| Formula | Symmetry | System | Method | Remark | Result |
|---|---|---|---|---|---|
| Mo(110), with half a layer of O in threefold hollows (2×1) | - | Ga atom (bonded to 3 C, and to O of the surface) of intact adsorbed GaMe3, coverage 0.89 per nm² | r²SCAN on r²SCAN+rVV10 geometries | at best metastable, as a reacted form is lower | ground-state partial charge on Ga from Bader analysis 1.36 e; final-state Bader charge of Ga, including the core-hole charge 1.63 e; gain in QTAIM electron population of the adsorbate due to the core hole (exaggerates the charge transfer) 0.43 |
| TiAl3-type NbGa3 | - | r²SCAN geometry | LAK + Boltzmann transport with a constant mean free path | the same calculation in r2SCAN missed its lab check | 295 K ordinary Hall coeff. (low field, B along a, − for electrons, + for holes) -12.7 ×10⁻¹⁰ m³/C; 295 K low-field ordinary Hall coefficient (B along c, electrons negative, holes positive) 47.5 ×10⁻¹⁰ m³/C; ordinary ⟨RH⟩ (295 K, B → 0, orientation average) 7.38 ×10⁻¹⁰ m³/C |
| Σ83 (735)[11-2] symmetric tilt grain boundary in fluorite NiSi2 | - | - | r²SCAN + Landauer transport | this method missed its lab check on pure metals' clean boundaries | area-specific resistance 2.77 fΩ m²; average probability of electron reflection 60.8 %; Landauer conductance per unit area 0.2195 ×10¹⁵ S/m² |
| a-WO3 with 4.1 OH/nm² (W native oxide model) | - | reaction OH* + EtOH → OEt* + H2O (EtOH = ethanol), 1.46 nm² surface unit cell | r²SCAN+rVV10 | one patch of a glass that a learned potential made | partial charge of the reacting W atom at the transition state from Bader analysis 3.07 e; partial charge of the reacting H atom at the transition state from Bader analysis 0.64 e |
| amorphous SiO2 with 4.1 OH per nm² | - | C atom (in a molecule with no bond to the surface; bonded to 2 H, O and C) of intact adsorbed SiMe3(OEt), coverage 0.69 per nm² | r²SCAN+rVV10 | one small patch, and a learned potential made the glass; the surface is metastable, as it has a lower form | shortest C–H bond length 1.09 Å; largest bond length d(C–H) 1.10 Å; carbon–oxygen bond length 1.44 Å; bond length d(C-C) 1.51 Å; z coordinate relative to the highest non-hydrogen atom of the slab without adsorbate 1.5 Å |
| gaseous P(iPr)Cl2 | - | name: dichloro(isopropyl)phosphine | r²SCAN-D4//ωB97X-D3(BJ) | not checked against measurements | adiabatic ionisation potential (AIP) 8.50 eV; adiabatic electron affinity EA_ad 1.13 eV; VDE (anion) 3.06 eV |
| Hhfac adsorbed on Rh(111) | - | Hhfac: hexafluoroacetylacetone (enol) | detailed balance with unit sticking on r²SCAN+rVV10//rev-vdW-DF2 | the same calculation in rev-vdW-DF2 missed its lab check on binding energies; the slab's lower magnetic state isn't used | log10(k_des/s⁻¹) at 200 °C -7.6; log10(k_des/s⁻¹) at 300 °C -2.9; log10(k_des/s⁻¹) at 400 °C 0.3 |
| HfNiSi | Pnma | r2SCAN structure, axes b < a < c | HSE06 + Boltzmann transport with a constant mean free path | not checked against measurements; its Fermi surface is small, so slight doping could change this greatly | orbital contribution to the transverse MR ratio (3-axis avg., B·λ = 100 T·nm) 4.8 %; orbital contribution to the transverse MR ratio (3-axis avg., B·λ = 1000 T·nm) 170 %; longitudinal orbital MR (three-axis average, field × mean free path = 100 T nm) 1.5 %; longitudinal orbital MR (three-axis average, field × mean free path = 1000 T nm) 18 % |
| electron-impact cracking of HfO2 gas to HfO⁺ + O + 2e⁻ | - | - | PBE0-D3(BJ)//ωB97X-D3(BJ) | not checked against measurements | minimum energy thermochemically required for the reaction at 0 K 13.17 eV |
| β-trisilicon tetranitride | P63/m, no. 176 | arsenic incorporated on the nitrogen sublattice, N site in a shell of 3 Si, mean radius 1.73 Å, charge states +1 and 0 with net moments of 1 μB and 0 μB respectively, the 0 state being metastable | hybrid DFT (HSE06) | one charge is never the lowest (negative U); such energies were too low in their lab check | classical (Franck-Condon) emission energy for radiative electron capture at charge +1 2.62 eV; vertical optical ionization energy, electron to the conduction band, initial charge state 0 4.18 eV; classical (Franck-Condon) emission energy for radiative hole capture at charge 0 1.59 eV; optical ionization energy (vertical) for hole detrapping from charge +1 3.14 eV |
| non-crystalline InGaZnO4 formed by cooling at 270 kelvin per picosecond | - | O atom (neighbours Ga at 1.91 Å (which has 4 O), Zn at 1.94 Å (3 O), Zn at 2.02 Å (3 O), Zn at 2.21 Å (6 O); 3.03 Å from the defect) at an O vacancy (charge 0; the missing O was bonded to 1 In, 1 Ga and 2 Zn; nearest metals Ga at 1.5 Å, In at 1.9 Å, Zn at 2.2 Å, Zn at 2.5 Å and In at 3.5 Å) | DFT (r2SCAN) | such values missed their lab check; a learned potential made the glass; the sign means little, as η is near 1 | ¹⁷O quadrupolar coupling constant C_Q 2.69 MHz; electric field gradient asymmetry parameter 0.96 |
| amorphous oxide with a metal composition of In:Ga:Zn = 3:1:1 | - | Zn atom (neighbours O at 1.92, 1.98 and 2.00 Å; H at 1.68 Å; nearest metal In at 2.79 Å; 1.68 Å from the defect) at interstitial H (charge -1; as H on metal; nearest metals Zn at 1.7 Å, In at 1.9 Å, Zn at 2.5 Å, Ga at 3.0 Å and In at 3.1 Å) | HSE06 on r²SCAN geometries | such values missed their lab check; a learned potential made the glass; usually not the lowest form at this charge; the sign means little, as η is near 1 | ⁶⁷Zn quadrupole coupling C_Q (eQV_zz/h) -12.6 MHz; electric field gradient asymmetry parameter 0.99 |